We ran r2SCAN+rVV10 on orthorhombic Ag2HgSiS4 [Pmn2_1, no. 31] and found that its shear modulus is 14 GPa and its modulus of elasticity in tension is 40 GPa. We ran derived from AMSET without the carriers' screening of phonons (r2SCAN's bands fitted to HSE06's, with spin-orbit coupling), and from the phonons' Boltzmann equation (r2SCAN+rVV10) on orthorhombic HfSnTe4 [Cmc2_1, no. 36] and found that its p-type zT_max at 600 K with κ_lat extrapolated from 300 K is 0.405. When orthorhombic ScIrGe [Pnma, no. 62] is calculated with r2SCAN, from the optical spectrum, the free-carrier plasma frequency ω_p is 1.81 eV. We ran DFT (r2SCAN) on monoclinic ZnSb4O9 [P2/c, no. 13] and found that its K_0 is 97 GPa.